SevenNet-l3i5 (machine-learned potential) gives hexagonal ThIn2F6 (P-62m, No. 189) a formation energy from the elements of -3.07 eV atom⁻¹.
DFT-LDA predicts that ScCu4Cd (F-43m) has an average volume per atom of 13.6 A^3/atom.
SevenNet-0 (machine-learned potential) gives cubic Mg2Si (magnesium silicide) (Fm-3m, No. 225) (-2% biaxial strain parallel to (111)) a ΔE vs. the undeformed cell of 5.337 meV per atom and a mean in-plane stress (negative in compression) of -2.049 GPa.
r2SCAN meta-GGA predicts that CaSnAs2 (I-42d) has a CBM effective mass of 0.19 mₑ.
DFT (PBEsol) predicts that rhombohedral MgInAlO4 (R3m, No. 160) has an incompressibility of 167 GPa.
DFT (PBEsol) predicts that trigonal SrCaNI (P-3m1, No. 164) (-1% biaxial strain parallel to (0001)) has a frequency of the lowest Γ-point optical mode (negative values denote imaginary frequencies) of 49.00 cm-1, an orientationally averaged electronic relative permittivity εr,∞ of 5.844, a long-wavelength index of refraction (isotropic average) of 2.417 and a Δn (ne − no) of 0.012.
r2SCAN meta-GGA predicts that MoCrN (P4/nmm) has an average volume per atom of 10.6 A^3/atom.
DFT (PBEsol) predicts that Sn2Cd4SeTe5 (P3m1) has a theoretical density of 7.083 g/cm^3, a ⟨dNN⟩ of 2.987 Å, a lattice constant a of 4.276 Å, a c of 20.78 Å and an avg. NN distance at the Cd site (6 neighbors) of 2.991 Å.